Calculated properties

Formula; Symmetry; Method; Shear elastic modulus [GPa]; Young's modulus [GPa]
Rh₅Pb₃; Pbam, orthorhombic; r²SCAN; 50; 136
Cu₈Sn; I4/mmm, tetragonal; r2SCAN+rVV10; 45; 123
Ca₃Ga₄O₉; Cmm2, orthorhombic; r²SCAN; 44; 115
Ir₃InGa₂; P4/mmm, tetragonal; r²SCAN; 81; 216